Computed values

compound  space group  case  method  remark  Hf-177 isotropic HFCC [MHz]  ¹⁷⁷Hf anisotropic hyperfine parameter b (A∥ = a + 2b) [MHz]
hafnium oxide (HfO2)  No. 29  yttrium incorporated on the hafnium sublattice next to aluminum incorporated on the hafnium sublattice, charge -1, spin 1/2, about C1 symmetry, nucleus: Hf with 7 O at 2.02 to 2.29 Å, 2.29 Å from the atom with the most spin  DFT-HSE06  this charge is never the stable one; the electron may be partly the host's own; the isotropic part lacks core polarization  -9.63  -0.28